{"formula": "an antiparallel bilayer of MoSi2N4 sliding from AbBcBbA BaAcAaB to AbBcBbA CbBaBbC stacking", "case": "sites lettered from the bottom, anions in capitals", "xc": "rev-vdW-DF2", "remark": "not checked against measurements; this method probably binds layers somewhat too strongly", "interlayer binding energy (in AbBcBbA BaAcAaB stacking) [meV/Å²]": 25.32, "sliding barrier (out of AbBcBbA BaAcAaB stacking) [meV per unit cell]": 38.53, "sliding barrier per area (out of AbBcBbA BaAcAaB stacking) [meV/Å²]": 5.277, "sliding barrier (out of AbBcBbA CbBaBbC stacking) [meV per unit cell]": 0.55}
{"formula": "a parallel bilayer of MgCl2 on PtS2 sliding from AbC AbC to AbC BcA stacking", "case": "sites lettered from the bottom, anions in capitals, strained to a common lattice", "xc": "optB86b-vdW", "remark": "not checked against measurements; this method probably binds layers somewhat too strongly", "interlayer binding energy (in AbC AbC stacking) [meV/Å²]": 17.92, "sliding barrier (out of AbC AbC stacking) [meV per unit cell]": 13.53, "sliding barrier per area (out of AbC AbC stacking) [meV/Å²]": 1.226, "sliding barrier (out of AbC BcA stacking) [meV per unit cell]": 11.18}
{"formula": "a bilayer of GaSe-type In2SSe (S-In-In-Se from the bottom) on InSe sliding from AbbA BaaB to AbbA CbbC stacking", "case": "sites lettered from the bottom, anions in capitals, strained to a common lattice", "xc": "rev-vdW-DF2", "remark": "not checked against measurements; sensitive to the choice of valence shells", "interlayer binding energy (in AbbA CbbC stacking) [meV/Å²]": 15.98, "sliding barrier (out of AbbA CbbC stacking) [meV per unit cell]": 24.30, "sliding barrier per area (out of AbbA CbbC stacking) [meV/Å²]": 1.759, "sliding barrier (out of AbbA BaaB stacking) [meV per unit cell]": 16.54, "peak interlayer shear stress (out of AbbA CbbC stacking) [MPa]": 385}
{"formula": "SnSSe over SnSe2 (Se, Sn and S planes from the bottom up) under AbC AbC-to-AbC BcA sliding", "case": "sites lettered from the bottom, anions in capitals, strained to a common lattice", "xc": "r2SCAN+rVV10", "remark": "not checked against measurements", "interlayer binding energy (in AbC AbC stacking) [meV/Å²]": 16.16, "sliding barrier (out of AbC AbC stacking) [meV per unit cell]": 23.41, "sliding barrier per area (out of AbC AbC stacking) [meV/Å²]": 1.898, "sliding barrier (out of AbC BcA stacking) [meV per unit cell]": 8.82, "peak interlayer shear stress (out of AbC AbC stacking) [MPa]": 377}
{"formula": "bilayer of H-MoSTe (Te-Mo-S from the bottom) on MoSe2 sliding from AbA BcB to AbA CaC stacking", "case": "sites lettered from the bottom, anions in capitals, strained to a common lattice", "xc": "r2SCAN+rVV10", "remark": "not checked against measurements", "interlayer binding energy (in AbA CaC stacking) [meV/Å²]": 21.75, "sliding barrier (out of AbA CaC stacking) [meV per unit cell]": 17.32, "sliding barrier per area (out of AbA CaC stacking) [meV/Å²]": 1.808, "sliding barrier (out of AbA BcB stacking) [meV per unit cell]": 10.61, "peak interlayer shear stress (out of AbA CaC stacking) [MPa]": 448}
{"formula": "a 5-layer stack of WSe2 in AbA CaC AbA BaB AbA stacking", "case": "sites lettered from the bottom, anions in capitals", "xc": "optB86b-vdW", "remark": "not checked against measurements; sensitive to the choice of valence shells", "interlayer binding energy (per interface) [meV/Å²]": 25.13}
{"formula": "a 5-layer stack of MoSe2 in AbA CaC BcB CaC AbA stacking", "case": "sites lettered from the bottom, anions in capitals", "xc": "r2SCAN+rVV10", "remark": "not checked against measurements", "interlayer binding energy (per interface) [meV/Å²]": 21.73}